First-principles data

* CsNaSn2Cl6 (R3): SG4 (remark: doubtful: it includes the strain energy of another functional's geometry) formation energy per atom -1.32 eV per atom
* Ti-Os-Tl compound TiOsTl$_{2}$ (F$\bar{4}$3m, no. 216): SevenNet-l3i5 (machine-learned potential) formation energy per atom 0.52 eV per atom
* InHSe (P$\bar{1}$, no. 2): DFT-LDA (remark: doubtful: it relaxed to a cell whose proportions differ from the given one's by over 8%) formation energy per atom -0.35 eV per atom
* SiS$_{2}$F$_{5}$ (C2/m, no. 12): rVV10 formation energy per atom -2.15 eV per atom
* Ca$_{2}$LaSe$_{3}$ (calcium lanthanum selenide) (Immm, no. 71): MS-PBEl formation energy per atom -2.00 eV per atom
* TiRu$_{2}$Sb (titanium ruthenium antimonide) (P4/mmm, no. 123): MS2 formation energy per atom -0.47 eV per atom
* Be$_{2}$Hg$_{2}$ZnS$_{5}$ (beryllium mercury zinc sulfide) (I$\bar{4}$m2, no. 119): SCAN+rVV10 (remark: doubtful: it includes the strain energy of another functional's geometry) formation energy per atom -0.72 eV per atom
* ordered W$_{0.5}$Mo$_{0.5}$Pt$_{2}$ (P4/mmm, no. 123): r2SCAN meta-GGA formation energy per atom -0.32 eV per atom
* AuRhO$_{2}$ (gold rhodium oxide) (P6$_{3}$/mmc, no. 194): optB88-vdW formation energy per atom -0.72 eV per atom
* Hf2Zr2C (P-3m1): r2SCAN meta-GGA formation energy per atom -0.46 eV per atom
* SnZnNa$_{2}$STe$_{3}$ (Cm, no. 8): optB88-vdW (remark: doubtful: it includes the strain energy of another functional's geometry) formation energy per atom -0.58 eV per atom
* BaSn3Pd (I4mm): r²SCAN+D3(BJ)-ATM formation energy per atom -0.70 eV per atom
* TaSr$_{2}$NO$_{3}$ (Cmcm, no. 63): SCAN (remark: doubtful: it includes the strain energy of another functional's geometry) formation energy per atom -2.83 eV per atom
* FeLuNO (P4/mmm, no. 123): r2SCAN meta-GGA formation energy per atom -1.67 eV per atom
* Hf$_{2}$Zr$_{4}$Ga$_{3}$O$_{3}$ (hafnium zirconium gallium oxide) (P1, no. 1): HSE06 hybrid DFT formation energy per atom -1.44 eV per atom
* Ge7S2Se2Te3 (R-3m): DFT (PBEsol) formation energy per atom -0.17 eV per atom
* Hf2Pt2S2Te5Se (Cm): DFT-LDA (remark: doubtful: it includes the strain energy of another functional's geometry) formation energy per atom -0.69 eV per atom
* Sr-Ca-Al compound Sr$_{2}$CaAl (P4mm, no. 99): HSE06 hybrid DFT formation energy per atom -0.06 eV per atom
* Cd2HgS2Se (P1): PET-OMAD-S (machine-learned potential) formation energy per atom -0.40 eV per atom
* ordered InAs$_{0.8}$Sb$_{0.2}$ (R3m, no. 160): revTPSS (remark: doubtful: it includes the strain energy of another functional's geometry) formation energy per atom -0.13 eV per atom
* SrCd2Ag3 (P6/mmm): TM (remark: doubtful: it includes the strain energy of another functional's geometry) formation energy per atom -0.17 eV per atom
* Ba3CaO4 (Cmmm): r²SCAN+D3(BJ) formation energy per atom -2.85 eV per atom
* ZrTaTi2Si4 (Pm): r²SCAN+SOC formation energy per atom -0.74 eV per atom
* MgHgCd$_{2}$Te$_{4}$ (magnesium mercury cadmium telluride) (Cm, no. 8): r2SCAN meta-GGA formation energy per atom -0.59 eV per atom